Q: What does PBEsol+D3(BJ) give for a 2D sheet of Sb2SeTe2 (double layer, interlayer rotation 180°, Te at the Se top site) (remark: doubtful)?
A: The electron affinity is 4.8 eV.

Q: What does SCAN give for a 2D sheet of germanium carbide (bilayer, 180° twist, C above a hollow site)?
A: The valence band maximum below the vacuum level is 5.1 eV.

Q: What does PBEsol+U give for Ba2TiSnO6 (P4/mmm)?
A: The electron band mass is 0.30 m_e.

Q: What does PET-MAD-S 1.6 (machine-learned potential) give for HfMoN2 (P-6m2)?
A: The ΔEf is -1.1 eV per atom.

Q: What does DFT (LDA) give for a 2D sheet of tungsten telluride (bilayer, 180° twist, Te above a hollow site)?
A: The valence band maximum below the vacuum level is 5.0 eV.

Q: What does GLLB-SC give for a 2D sheet of tungsten disulphide (bilayer, 180° twist, S above a hollow site)?
A: The computed Eg^dir is 2.423 eV.

Q: What does DFT-PBE give for ScTlSeS (P2/m) (superlattice with a 1 + 1 repeat)?
A: The ΔEf is -1.3 eV per atom.

Q: What does PBE+D3(BJ) give for a 2D sheet of GaCBr (double layer, interlayer rotation 180°, Br at the Ga top site)?
A: The cell length a is 3.410 Å, the nearest-neighbor distance averaged over all atoms is 2.073 Å, the thickness t measured between outermost atomic centres is 17.12 Å and the interlayer separation d (center to center) is 10.19 Å.